Computed values

Compound & System & Method & Remark & Bond length Cl-W [Å] & Bond length Cl-Ru (to the surface) [Å] & Height above the adsorbate-free surface's top heavy atom [Å] \\
\hline
Ru(0001)-(2×2) with 0.25 ML of O in hcp sites & Cl atom (bonded to W, and to Ru of the surface) of intact adsorbed WOCl4, coverage = 0.99/nm2 & r²SCAN+rVV10 & at best metastable, as a reacted form is lower & 2.62 & 2.48 & 1.3 \\